DFT results

Ca1 Cu6 Sb2 (space group P4/mmm) by r2SCAN → permittivity at 633 nm (ε1) -4.8, permittivity at 633 nm (ε2) 12
Cu8Ga3 (space group C2/m) by r2SCAN → permittivity at 633 nm (ε1) -13, permittivity at 633 nm (ε2) 11
Sb3 Y3 Zr2 (space group P6<sub>3</sub>/mcm) by r2SCAN+rVV10 → permittivity at 633 nm (ε1) 2.2, permittivity at 633 nm (ε2) 14
Al3 Au4 Hf1 (space group R-3m) by r2SCAN → permittivity at 633 nm (ε1) -4.3, permittivity at 633 nm (ε2) 28